Computed values

| Formula | System | Theory | Remark | Result |
|---|---|---|---|---|
| H₂(ads) → 2 H(ads) on Rh(211) covered with 2.8 CH₂CHCH₂ nm⁻² | 1.07 nm² cell | optB88-vdW//rev-vdW-DF2 | not checked against measurements; an adsorbed state may be short-lived; it may split as it lands | reaction energy for separately adsorbed reactants and products -0.47 eV |
| amorphous InGaZnO4 | reaction In-O + HBr → In-Br + H-O of one molecule with one In-O bond, at one 2.19 Å bond picked for a low transition state, with the attacked In bonded to 6 O, and the leaving O to 1 Zn and 3 In at angles of 93°, 98° and 128° to the bond | r2SCAN on r2SCAN+rVV10 geometries | the same calculation in r2SCAN+rVV10 missed its lab check on reaction energies; a learned potential made the glass; other bonds change too; the search is unsure in glasses with a metal; the molecule falls apart with no barrier; the attacked bond doesn't fully break | overall reaction energy from the free gas molecule and guest-free glass to the product (negative if downhill) 0.53 eV |
| dissociation of adsorbed cyclo[C(CH₂CH₃)(SiH)CHCHCHCH] into cyclo[C(CH₂CH₃)(Si)CHCHCHCH]* and H* on Co/Si-terminated CoSi₂(110) | - | RPBE//rev-vdW-DF2 | not checked against measurements | reaction energy for separately adsorbed reactants and products -0.37 eV |
| the reaction CH2CH(CH2)O* → CH2CH(CH)O* + H* on Pt(111) | - | RPBE//rev-vdW-DF2 | not checked against measurements | reaction energy for separately adsorbed reactants and products 0.68 eV |
| CH₃N(CH₃)CHCH₂* → N(CH₃)₂* + CH₂CH* on the Ni/Si-terminated NiSi(010) surface (b < a < c) | - | optB88-vdW//rev-vdW-DF2 | not checked against measurements | reaction energy for separately adsorbed reactants and products -0.34 eV |
| ligand dissociation step Al(CH₃CH(CH₂)CH₃)F₂_ads → AlF₂_ads + CH₃CH(CH₂)CH₃_ads on the Al-terminated NiAl(100) slab | - | RPBE//rev-vdW-DF2 | this method puts whole depositions too far uphill | reaction energy for separately adsorbed reactants and products 0.12 eV |
| reaction Hf(CH3)2Cp2* → Hf(CH3)Cp2* + CH3* on Si-terminated HfSi(210) (axes b < c < a) | - | optB88-vdW//rev-vdW-DF2 | this method puts whole depositions too far uphill | reaction energy for separately adsorbed reactants and products -0.12 eV |
| clean, dimer-reconstructed Si₀.₅Ge₀.₅(100) with buckled dimers in a p(2×2) cell | etch step (*GeI)(*Si)2SiI → (*Si)2SiI2 + *Ge (I moving from its neighbour; once the site has reacted with 1 I2), 1.22 nm² cell | HSE06-D3(BJ)//r2SCAN+rVV10 | not checked against measurements; one random arrangement of the alloy; other bonds change too | reaction energy (to the product, at the best site found) 2.82 eV |
| the reaction Si2H6* → 2 SiH3* on Si-terminated NbSi2(10-12) precovered with 13.7 Si per nm² | 1.53 nm² cell | rev-vdW-DF2 | not checked against measurements; the layer has a lower arrangement that the search missed | reaction energy for separately adsorbed reactants and products -1.01 eV |
| Ge(111) with a monolayer of H (one on each outermost Ge atom) | etch step (*Ge)Ge(OH)3 + H2O(g) + NH3(g) → *GeH + Ge(OH)4(g) + NH3(g) (H2O breaking the last Ge-Ge back bond, with NH3 as the proton's relay; once the site has reacted with 2 H2O), 1.25 nm² cell | r2SCAN+rVV10 | not checked against measurements; may include the relief of strain in an etched pit | ΔE (separated reactants → separated products) 0.01 eV; energy of the adsorbed products relative to the separated reactants -0.71 eV; total desorption energy of the two gaseous products 0.72 eV |
| loss of one H atom from adsorbed CH₃CH₂I to the Mo(110) surface, leaving CH₃CHI* and H*, at a chlorine precoverage of 8.9 atoms per nm² | 1.12 nm² cell | RPBE//rev-vdW-DF2 | not checked against measurements; the layer rearranges into a higher form than its reference, and a lower one may exist | reaction energy for separately adsorbed reactants and products 2.70 eV |
| splitting of chemisorbed AlH₂ into adsorbed AlH and a hydrogen adatom on Al-terminated Ni₂Al₃(101̄1) | - | r2SCAN+rVV10//rev-vdW-DF2 | this method puts whole depositions too far uphill | reaction energy for separately adsorbed reactants and products -0.20 eV |
| reaction Mo(Cp)* → Mo* + (Cp)* on Si-terminated Mo5Si3(110) | - | rev-vdW-DF2 | this method puts whole depositions too far uphill | reaction energy for separately adsorbed reactants and products 2.59 eV |
| amorphous SiO2 with 1.4 free OH per nm² | etch step (*O)3SiF + HF(g) + H2O(g) → (*O)2SiF2 + *OH + H2O(g) (HF breaking the Si-O back bond, with H2O as the proton's relay), at the Si that starts bonded to F at 1.58, O at 1.63, O at 1.63 and O at 1.65 Å, whose 1.65 Å bond breaks, 1.45 nm² cell | RPBE//r2SCAN+rVV10 | not checked against measurements; one patch of a glass that a learned potential made; one site of one small amorphous model; other bonds change too; the surface is metastable, as it has a lower form | ΔE (separated reactants → separated products) -1.50 eV; energy of the adsorbed products relative to the separated reactants -1.74 eV; energy required to desorb the volatile reaction product 0.24 eV |
| acac_ad + H₂O₂_ad → Hacac_ad + OOH_ad on the (111) surface of Cu | Hacac: acetylacetone (enol), acac: acetylacetonate | optB88-vdW//rev-vdW-DF2 | not checked against measurements | reaction energy for separately adsorbed reactants and products -0.19 eV |
| the reaction CH3NH2* → CH3* + NH2* on Sc/Si-terminated ScSi(010) (axes c < a < b) | - | optB88-vdW//rev-vdW-DF2 | not checked against measurements | reaction energy for separately adsorbed reactants and products -1.22 eV |
| amorphous HfAl2O5 | reaction Hf-O + HCl → Hf-Cl + H-O of one molecule with one Hf-O bond, at one 2.11 Å bond picked as typical, with the attacked Hf bonded to 7 O, and the leaving O to 2 Al and 1 Hf at angles of 100° and 101° to the bond | rev-vdW-DF2 on r2SCAN+rVV10 geometries | the same calculation in r2SCAN+rVV10 missed its lab check on reaction energies; a learned potential made the glass; other bonds change too; the search is unsure in glasses with a metal; the molecule falls apart with no barrier; the attacked bond doesn't fully break | overall reaction energy from the free gas molecule and guest-free glass to the product (negative if downhill) 1.97 eV |
| reaction Mo(CH3C(CH2)(CH3)N)((CH3)3CN)(N(CH3)2)2* → Mo((CH3)3CN)(N(CH3)2)2* + CH3C(CH2)(CH3)N* on Mo/N-terminated β-Mo2N(001) | - | RPBE//rev-vdW-DF2 | this method puts whole depositions too far uphill | reaction energy for separately adsorbed reactants and products -0.20 eV |
| H-containing amorphous SiOCN (11 at.% H, simulated as Si₄₀O₄₀N₁₈C₁₀H₁₄) | reaction Si-C + HCl → Si-Cl + H-C of one molecule with one Si-C bond, lowest found in a search over such bonds | rev-vdW-DF2 on r2SCAN+rVV10 geometries | the same calculation in r2SCAN+rVV10 missed its lab check on reaction energies; the glass is a bond-switching model | overall reaction energy from the free gas molecule and guest-free glass to the product (negative if downhill) -2.26 eV |
| reaction Zr(CH3O)(MeCp)2* → Zr(CH3O)(MeCp)* + (MeCp)* on Al-terminated D023-ZrAl3(110) | - | RPBE//rev-vdW-DF2 | this method puts whole depositions too far uphill | reaction energy for separately adsorbed reactants and products -0.29 eV |
| Si(100)-(2×1), with one F on each dimer atom | etch step F(g) → F (on the site's own Sn), with none of the surface's bonds parted (the first reaction of F• near the Sn-Si back bond of (*Si)2SnF2; once the site has reacted with 1 F2; Sn in place of the reacting Si atom), 1.18 nm² cell | HSE06-D3(BJ)//r2SCAN+rVV10 | not checked against measurements; its electronic state is in doubt | reaction energy ΔEr from the isolated reactants to the product -2.70 eV |
| reaction Al(N(CH3)2)(Me-amd)* → Al(Me-amd)* + N(CH3)2* on Al/Cu-terminated η2-CuAl(001) (axes b < c < a) | Me-amd: N,N'-dimethylacetamidinate | rev-vdW-DF2 | this method puts whole depositions too far uphill | reaction energy for separately adsorbed reactants and products 0.38 eV |
| elementary step AlH(CH₃)F* → AlHF* + CH₃* on RuAl(110) with mixed Al/Ru termination | - | rev-vdW-DF2 | this method puts whole depositions too far uphill | reaction energy for separately adsorbed reactants and products -0.21 eV |
| amorphous phase of LaAlO₃ | reaction La-O + H2 → La-H + H-O of one molecule with one La-O bond, at one 2.64 Å bond picked as typical, with the attacked La bonded to 7 O, and the leaving O to 2 Al and 1 La at angles of 92° and 113° to the bond | r2SCAN on r2SCAN+rVV10 geometries | the same calculation in r2SCAN+rVV10 missed its lab check on reaction energies; a learned potential made the glass; other bonds change too; the search is unsure in glasses with a metal; the attacked bond doesn't fully break | overall reaction energy from the free gas molecule and guest-free glass to the product (negative if downhill) 1.56 eV |